Computed values

[r2SCAN+rVV10] (101)-oriented alpha-cristobalite SiO2 with a silanol number of 4.9 OH/nm2 (all single silanols), reaction Si-O-H* + SiMe3(NMe2) → Si-O-SiMe3* + HNMe2 (next cycle's ligand exchange; following O-H* + SiCl4 → O-SiCl3* + HCl and then O-SiCl3* + H2O → O-SiCl2(OH)* + HCl and then O-SiCl2(OH)* + H2O → O-SiCl(OH)2* + HCl and then O-SiCl(OH)2* + H2O → O-Si(OH)3* + HCl; the grafted Si is bonded to one O of the surface), 1.63 nm² cell (remark: not checked against measurements): binding energy of the reactant to the surface (negative if bound) = -0.97 eV, overall reaction energy ΔE (isolated reactants → isolated products) = -0.99 eV, E(separated products) − E(separated reactants) at the best site found = -1.06 eV, energy of the adsorbed products relative to the separated reactants, prior to desorption = -1.33 eV, energy of desorption of the volatile reaction product = 0.34 eV
[RPBE//r2SCAN+rVV10] clean GaAs(001) with the β2(2×4) reconstruction, reaction Si2H6(g) → SiH3* + SiH3* (dissociative adsorption) at the two atoms of one dimer (bare As and bare As), the dimer is a top one, 2.55 nm² cell (remark: not checked against measurements): E_ads of the unreacted molecule (negative = bound) = 0.25 eV, reaction energy relative to the separated reactants = 1.45 eV
[rev-vdW-DF2//r2SCAN+rVV10] hydroxylated wurtzite ZnO(10-10), with 3.0 terminal OH, 3.0 bridging OH and 3.0 H2O per nm², reaction O-H* + MoO2Cl2 → O-MoO2Cl* + HCl (first ligand exchange), 1.34 nm² cell (remark: not checked against measurements; includes a rearrangement of the surface; other bonds change too): binding energy of the reactant to the surface (negative if bound) = -1.05 eV
[r2SCAN+rVV10] α-Al2O3(0001) hydroxylated to 15.3 bridging OH/nm², reaction O-InMe2* + H2O → O-InMe(OH)* + CH4 (co-reactant's ligand exchange; following O-H* + InMe3 → O-InMe2* + CH4; the grafted In is bonded to one O and one OH of the surface), 1.37 nm² cell (remark: not checked against measurements): binding energy of the reactant to the surface (negative if bound) = -0.79 eV, overall reaction energy ΔE (isolated reactants → isolated products) = -0.80 eV, E(separated products) − E(separated reactants) at the best site found = -1.16 eV, energy of the adsorbed products relative to the separated reactants, prior to desorption = -1.03 eV, energy of desorption of the volatile reaction product = 0.23 eV
[r2SCAN+rVV10] GaN(10-10) with all outermost Ga and N atoms singly capped by F and H respectively, etch step *Ga + *NH2 + HF(g) → *Ga-F + NH3(g) (HF turning NH2 into NH3; once the site has reacted with 1 HF), 0.99 nm² cell (remark: not checked against measurements): adsorption energy ΔE_ads of the unreacted species (more negative = more strongly bound) = -0.65 eV, overall reaction energy (isolated reactants to isolated products) = -0.14 eV, ΔE_r for the most favorable site identified (isolated reactants → isolated products) = -0.48 eV, ΔE (separated reactants → adsorbed products) = -0.86 eV
[r2SCAN+rVV10] clean In0.5Ga0.5As(110), reaction Ga(CH3)3(g) → Ga(CH3)2* + CH3* (dissociative adsorption; Ga(CH3)2 goes to the As atom and CH3 to the Ga atom) at two bonded surface atoms (bare Ga and bare As), 1.46 nm² cell (remark: not checked against measurements; one random arrangement of the alloy): E_ads of the unreacted molecule (negative = bound) = -1.05 eV, reaction energy relative to the separated reactants = -1.34 eV
[r2SCAN+rVV10] clean InSb(110), reaction Zn(C2H5)2(g) → ZnC2H5* + C2H5* (dissociative adsorption; ZnC2H5 goes to the Sb atom and C2H5 to the In atom) at two bonded surface atoms (bare In and bare Sb), 1.80 nm² cell (remark: not checked against measurements): E_ads of the unreacted molecule (negative = bound) = -0.92 eV, reaction energy relative to the separated reactants = -1.03 eV
[RPBE//r2SCAN+rVV10] SH/H-terminated Ge(100)-(2×1), one of each per dimer, with all SH groups on the same side of the dimer row, reaction S-H* + ZnEt2 → S-ZnEt* + C2H6 (first ligand exchange), 1.28 nm² cell (remark: not checked against measurements): E_ads of the unreacted molecule (negative = bound) = 0.46 eV, reaction energy ΔE, separated reactants → separated products = -1.22 eV, energy of the separated products relative to the separated reactants, at the best site found = -1.36 eV, ΔE_rxn from the separated reactants to the adsorbed products, prior to desorption = -1.03 eV, desorption energy of the volatile product = -0.19 eV
[r2SCAN+rVV10] hydroxylated β-Ga2O3(010), with 5.8 terminal OH and 5.8 bridging OH per nm², reaction OH* + phenol → OPh* + H2O (surface group's replacement), 1.37 nm² cell (remark: not checked against measurements): E_ads of the unreacted molecule (negative = bound) = -1.12 eV, reaction energy ΔE, separated reactants → separated products = -0.19 eV, energy of the separated products relative to the separated reactants, at the best site found = -0.39 eV, ΔE_rxn from the separated reactants to the adsorbed products, prior to desorption = -0.72 eV, desorption energy of the volatile product = 0.52 eV
[RPBE//r2SCAN+rVV10] (01-12) surface of InF3, ligand transfer F* + GaCl3 → Cl* + GaFCl2, which hands Cl to a top In atom (originally bonded to 6 F), 1.17 nm² cell (remark: not checked against measurements): adsorption energy E_ads prior to reaction, with negative values for exothermic adsorption = -0.57 eV, overall reaction energy, separated reactants to separated products = 0.12 eV, ΔE_rxn (separated reactants → adsorbed products, before desorption) = 0.40 eV, energy to desorb the gaseous product = -0.29 eV
[ωB97M-V//r2SCAN+rVV10] beta-Si3N4 (0001) surface, 6.0 NH2/nm² + 6.0 NH/nm², reaction N-WCl4* + N2H4 → N-WCl3(NHNH2)* + HCl (co-reactant's ligand exchange; following N-H* + WCl5 → N-WCl4* + HCl; the grafted W is bonded to one N of the surface; one surface proton has also moved), 1.50 nm² cell (remark: not checked against measurements): E_ads of the unreacted molecule (negative = bound) = -1.09 eV, reaction energy ΔE, separated reactants → separated products = 0.57 eV, energy of the separated products relative to the separated reactants, at the best site found = 0.45 eV, ΔE_rxn from the separated reactants to the adsorbed products, prior to desorption = 0.19 eV, desorption energy of the volatile product = 0.37 eV
[rev-vdW-DF2//r2SCAN+rVV10] hydroxylated m-HfO2(-111) with 2.3 terminal and 2.3 bridging OH per nm², reaction OH* + N2H4 → NHNH2* + H2O (surface group's replacement), 1.31 nm² cell (remark: not checked against measurements): binding energy of the reactant to the surface (negative if bound) = -1.63 eV, overall reaction energy ΔE (isolated reactants → isolated products) = -0.20 eV, energy of the adsorbed products relative to the separated reactants, prior to desorption = -0.86 eV, energy of desorption of the volatile reaction product = 0.66 eV
[RPBE//r2SCAN+rVV10] hydroxylated bixbyite Y2O3(111) at a bridging-OH density of 3.1 nm⁻², reaction OH* + MeOH → OMe* + H2O (surface group's replacement), 1.94 nm² cell (remark: not checked against measurements): binding energy of the reactant to the surface (negative if bound) = -0.54 eV
[rev-vdW-DF2//r2SCAN+rVV10] ZnF2(110), ligand transfer F* + SiCl3(CH3) → Cl* + SiFCl2(CH3), which hands Cl to a top Zn atom (originally bonded to 5 F), 1.65 nm² cell (remark: not checked against measurements): adsorption energy E_ads prior to reaction, with negative values for exothermic adsorption = -0.80 eV, overall reaction energy, separated reactants to separated products = -0.76 eV, ΔE_rxn (separated reactants → adsorbed products, before desorption) = -0.98 eV, energy to desorb the gaseous product = 0.23 eV
[r2SCAN+rVV10] Si(110) surface with its remaining dangling bonds terminated by H, reaction C2H4(g) → C2H4* (addition to dangling bonds; one C atom bonds to each site) at two top atoms that face each other across a trough (bare Ge and bare Ge), 1.25 nm² cell (remark: not checked against measurements): E_ads of the unreacted molecule (negative = bound) = -0.43 eV, reaction energy relative to the separated reactants = -2.25 eV
[rev-vdW-DF2//r2SCAN+rVV10] mono-Cl-terminated Si(111), one Cl per top-layer Si, etch step (*Si)2SiCl2 + Cl2(g) → (*Si)SiCl3 + *SiCl (Cl2 breaking the Si-Si back bond; once the site has reacted with 1 Cl2), 1.15 nm² cell (remark: not checked against measurements; an adsorbed atom starts beneath the surface; includes the strain of a crowded layer): adsorption energy E_ads prior to reaction, with negative values for exothermic adsorption = -0.20 eV
[rev-vdW-DF2//r2SCAN+rVV10] β-ZrF4 (100) facet, ligand transfer F* + SiFCl3 → Cl* + SiF2Cl2, which hands Cl to a top Zr atom (originally bonded to 6 F), 1.54 nm² cell (remark: not checked against measurements): adsorption energy E_ads prior to reaction, with negative values for exothermic adsorption = -0.50 eV, ΔE_rxn (separated reactants → adsorbed products, before desorption) = -0.34 eV, ΔE (separated reactants → separated products, most stable surface structure found) = -0.22 eV
[r2SCAN+rVV10] unfunctionalized a-InGaZnO4, reaction SiH2Cl2 → SiH2Cl* + Cl* (dissociative adsorption), 1.16 nm² cell (remark: not checked against measurements; one patch of a glass that a learned potential made): binding energy of the reactant to the surface (negative if bound) = -1.19 eV
[RPBE//r2SCAN+rVV10] pristine rutile TiO2(110), ligand transfer O* + BF3 → O-BF2* + F*, which hands F to a top Ti atom (originally bonded to 5 O), 1.15 nm² cell (remark: not checked against measurements; sensitive to the slab's thickness): adsorption energy E_ads prior to reaction, with negative values for exothermic adsorption = 0.21 eV, reaction energy from the separated reactants to the product = -0.57 eV, minimum ΔE_rxn over the sites sampled (separated reactants → product) = -0.50 eV
[rev-vdW-DF2//r2SCAN+rVV10] otherwise H-terminated InN(0001), reaction GeH4(g) + NH2* → NH(GeH3)* + H2(g) (exchange with a surface group; the two bonds swap partners) at a surface In atom, H on three top atoms in four, a neighbouring In bears H, 1.30 nm² cell (remark: not checked against measurements; the surface rearranged as it relaxed): E_ads of the unreacted molecule (negative = bound) = -0.44 eV, reaction energy ΔE, separated reactants → separated products = 0.29 eV, ΔE_rxn from the separated reactants to the adsorbed products, prior to desorption = 0.27 eV, desorption energy of the volatile product = 0.01 eV
[r2SCAN+rVV10] H-terminated 3C-SiC(001)-(2×1), reaction Cl(g) + H* → HCl(g) (abstraction by a radical) at a surface Si atom, 1.52 nm² cell (remark: not checked against measurements; an electron probably moves on adsorption; the surface has already gained unpaired spins): E_ads of the unreacted molecule (negative = bound) = -1.35 eV
[rev-vdW-DF2//r2SCAN+rVV10] zinc blende ZnS(110), unpassivated, etch step CH3Cl(g) → CH3 (on 1 S) + Cl (on 1 Zn) (CH3Cl breaking its C-Cl bond), 1.22 nm² cell (remark: not checked against measurements): adsorption energy E_ads prior to reaction, with negative values for exothermic adsorption = -0.49 eV, reaction energy from the separated reactants to the product = -0.51 eV
[rev-vdW-DF2//r2SCAN+rVV10] α-AlF3(11-20), ligand transfer F* + BCl3 → Cl* + BFCl2, which hands Cl to a top Al atom (originally bonded to 5 F), 1.39 nm² cell (remark: not checked against measurements): adsorption energy E_ads prior to reaction, with negative values for exothermic adsorption = -1.04 eV, overall reaction energy, separated reactants to separated products = -0.27 eV, ΔE_rxn (separated reactants → adsorbed products, before desorption) = -0.75 eV, energy to desorb the gaseous product = 0.47 eV
[HSE06-D3(BJ)//r2SCAN+rVV10] bare GaN(10-10) slab with one Al replacing the nearest like top-layer atom that is not bonded to the active site, reaction Ga(CH3)3(g) → Ga(CH3)2* + CH3* (dissociative adsorption; Ga(CH3)2 goes to the N atom and CH3 to the Ga atom) at two bonded surface atoms (bare Ga and bare N), 1.32 nm² cell (remark: not checked against measurements): E_ads of the unreacted molecule (negative = bound) = -1.80 eV, reaction energy relative to the separated reactants = -2.71 eV